Calculated properties

SiC (space group P63mc), Si on C's site at the single Shockley stacking fault (3,1) on (0001), 4H polytype, Zhdanov numbers counted towards the Si face, charge 0 by PBEsol on rescaled r2SCAN geometries (VASP) (remark: not checked against measurements) → stacking-fault segregation energy (site closest to the fault plane, bulk k-site reference, negative if favorable) 0.009 eV
GaN (space group F-43m), N vacancy at the intrinsic stacking fault on (111), charge +1 by r²SCAN (remark: not checked against measurements) → dopant segregation energy at the site closest to the fault plane, taken from the side of the polar fault with the lower dopant energy, negative values meaning segregation is favored 0.138 eV, minimum segregation energy over sites near the planar fault, for the side of the polar fault on which the defect has the lower energy, negative if bound to the fault 0.008 eV